Simulation summary

| crystal | symmetry | system | theory | result |
|---|---|---|---|---|
| (110) Al₄Ni₃Ru surface | P4/mmm, tetragonal | film 10.4 angstroms in thickness | r2SCAN meta-GGA | surface energy 1.87 J/m2 |
| LaCuIrGe2 | I-4m2 | (100) surface, 8.3 Å film | rev-vdW-DF2 | DOS near EF (about ±0.2 eV) 0.600 states/eV per atom |
| Fe₂Pt₉V | P4/mmm, tetragonal | neutral vanadium vacancy defect, cell size N_atoms = 48 | r2SCAN+rVV10 | DOS near EF (about ±0.4 eV) 0.776 states/eV per atom; spin polarisation of the electronic states near the Fermi level -2.10 %; M_tot per cell 43.05 Bohr magnetons; maximum site-projected spin moment 3.638 Bohr magnetons |
| Fe₅Sn₇ | I4mm, tetragonal | Al replacing Sn (site 1 of 3), 1 of 21 replaced | PBEsol+DMFT | maximum long-time d-shell magnetic moment in the paramagnetic phase 1.658 Bohr magnetons; max. instantaneous d moment 2.246 Bohr magnetons |
| (112̄0) Cl₂IK₃ surface | P3̄m1, trigonal | film 6.9 angstroms in thickness | N12-SX | electron affinity (EA) 1.40 eV |
| Cd₂S₃SeZn₂ | Amm2, orthorhombic | In replacing Zn, 1 of 8 replaced | PET-OMAD-S (machine-learned potential) | substitution energy 0.85 eV |
| GaIr₃La₂ | R3̄m, rhombohedral | Pd replacing Ir, 1 of 12 replaced | DFT (PBEsol) | DOS near EF (about ±0.4 eV) 0.551 states/eV per atom |
| In3GaSb4 | Amm2 | - | optPBE-vdW | average volume per atom 37.3 Å³/atom |